amorphous InGaZnO4 of low density (4.75 g/cm³), Zn atom (bonded to 4 O; 2.88 Å from the defect) at interstitial H (charge -1; as H on metal; nearest metals In at 1.9 Å, In at 2.1 Å, In at 2.8 Å, In at 2.8 Å and Zn at 2.9 Å) by r2SCAN (remark: such values missed their lab check; a learned potential made the glass; the structure isn't a minimum in HSE06; usually not the lowest form at this charge) -> QCC C_Q for Zn-67 29.1 MHz, asymmetry parameter η of the electric field gradient tensor 0.35